First-principles data

Compound & Symmetry & Case & Theory & Remark & Result \\
\hline
tetragonal C$_2$CuNa & P4/mmm & - & DFT (PBEsol) & - & lowest q = 0 optical phonon frequency ν$_{opt}$ (minus sign if imaginary) 90.59 cm-1 \\
tetragonal AlGaSe$_5$ & I$\bar{4}$ & - & PBEsol+D3(BJ) & - & lowest q = 0 optical phonon frequency ν$_{opt}$ (minus sign if imaginary) 85.52 cm-1; ⟨ε$_∞$⟩ 12.13; directionally averaged long-wavelength refractive index 3.482; birefringence n$_∥$ − n$_⊥$ relative to the optic axis -0.824 \\
NiTi martensite & - & -1% uniaxial strain parallel to [100] & PET-OMAD-S (machine-learned potential) & - & lowest q = 0 optical phonon frequency ν$_{opt}$ (minus sign if imaginary) 157.7 cm-1 \\
orthorhombic CsFe$_2$O$_4$Rb$_3$ & Amm2 & - & DFT (r2SCAN) & - & lowest q = 0 optical phonon frequency ν$_{opt}$ (minus sign if imaginary) -137.3 cm-1 \\
KBiSe2 & R3m & at 4.5 GPa & DFT (PBEsol) & - & lowest q = 0 optical phonon frequency ν$_{opt}$ (minus sign if imaginary) 83.23 cm-1; ⟨ε$_∞$⟩ 9.437; directionally averaged long-wavelength refractive index 3.072 \\
RuNO2F6 & Cmmm & at 6 GPa & HSE06+D3(BJ) & - & lowest q = 0 optical phonon frequency ν$_{opt}$ (minus sign if imaginary) -38.81 cm-1 \\
monoclinic Ag$_2$S$_4$SiZn & Pc & -2% uniaxial strain parallel to [001] & DFT (r2SCAN) & - & lowest q = 0 optical phonon frequency ν$_{opt}$ (minus sign if imaginary) 34.19 cm-1 \\
trigonal Hf$_2$S$_4$Te$_2$Zr & P3m1 & pressurized to 4 GPa & rVV10 & - & lowest q = 0 optical phonon frequency ν$_{opt}$ (minus sign if imaginary) 28.01 cm-1 \\
Mg2RuGa3 & R-3m & -1% biaxial strain in the (0001) plane & DFT (PBEsol) & - & lowest q = 0 optical phonon frequency ν$_{opt}$ (minus sign if imaginary) 51.74 cm-1 \\
rhombohedral AuRb$_3$SSe & R3c & - & DFT (PBEsol) & - & lowest q = 0 optical phonon frequency ν$_{opt}$ (minus sign if imaginary) 45.77 cm-1; ⟨ε$_∞$⟩ 3.670; directionally averaged long-wavelength refractive index 1.916; birefringence n$_∥$ − n$_⊥$ relative to the optic axis 0.329 \\
orthorhombic C$_3$HfNbTa & Imm2 & -0.5% uniaxial strain parallel to [100] & DFT (PBEsol) & - & lowest q = 0 optical phonon frequency ν$_{opt}$ (minus sign if imaginary) 142.3 cm-1 \\
monoclinic CdCu$_2$In$_2$Se$_5$ & Cm & - & MACE-MPA-0+D3(BJ) (machine-learned potential) & - & lowest q = 0 optical phonon frequency ν$_{opt}$ (minus sign if imaginary) 32.30 cm-1 \\
cubic AgCu$_4$In & F$\bar{4}$3m & - & DFT (PBEsol) & - & lowest q = 0 optical phonon frequency ν$_{opt}$ (minus sign if imaginary) 83.60 cm-1; EPC constant λ 0.326; electron mean free path λ (300 K) 12.78 nm \\
tetragonal Al$_2$LaPt$_5$ & I4/mmm & - & PET-OMat-S (machine-learned potential) & - & lowest q = 0 optical phonon frequency ν$_{opt}$ (minus sign if imaginary) 60.80 cm-1 \\
trigonal Ga$_5$InP$_5$Sb & P3m1 & - & GFN1-xTB (tight binding) & - & lowest q = 0 optical phonon frequency ν$_{opt}$ (minus sign if imaginary) 29.04 cm-1 \\
hexagonal NZr & P$\bar{6}$2m & - & DFT (PBEsol) & - & lowest q = 0 optical phonon frequency ν$_{opt}$ (minus sign if imaginary) 145.9 cm-1 \\
GaAl2P2Sb & I-4m2 & +3% biaxial strain in the (001) plane & DFT (r2SCAN) & - & lowest q = 0 optical phonon frequency ν$_{opt}$ (minus sign if imaginary) 80.04 cm-1; κ$_l$,avg (300 K) 28.44 W/(m K); κ$_{ph}$(300 K) perpendicular to the c axis 33.82 W/(m K); average lattice thermal conductivity of the isotopically pure crystal at 300 K 29.30 W/(m K) \\
tetragonal AgAlGa$_2$Y & I$\bar{4}$m2 & - & DFT-LDA & - & lowest q = 0 optical phonon frequency ν$_{opt}$ (minus sign if imaginary) 66.20 cm-1 \\
monoclinic F$_2$K$_3$N$_4$Rb & Cm & - & DFT (PBEsol) & - & lowest q = 0 optical phonon frequency ν$_{opt}$ (minus sign if imaginary) 73.26 cm-1 \\
monoclinic MgNaO$_2$Rb & C2/c & - & AM05 & - & lowest q = 0 optical phonon frequency ν$_{opt}$ (minus sign if imaginary) 39.33 cm-1 \\
tetragonal Cu$_2$HgPbS$_4$ & I$\bar{4}$2m & pressurized to 3 GPa & hybrid DFT (HSE06) & - & lowest q = 0 optical phonon frequency ν$_{opt}$ (minus sign if imaginary) 43.00 cm-1 \\
monoclinic Hg$_3$Mg$_2$PbSe$_3$Te$_3$ & Cm & - & PET-MAD-S 1.6 (machine-learned potential) & - & lowest q = 0 optical phonon frequency ν$_{opt}$ (minus sign if imaginary) 26.06 cm-1 \\
hexagonal CrS & P6$_3$/mmc & - & hybrid DFT (HSE06) & not the ground state & lowest q = 0 optical phonon frequency ν$_{opt}$ (minus sign if imaginary) -804.8 cm-1 \\
trigonal Ga$_4$N$_3$P & P3m1 & - & PET-MAD-S 1.6 (machine-learned potential) & - & lowest q = 0 optical phonon frequency ν$_{opt}$ (minus sign if imaginary) 79.57 cm-1 \\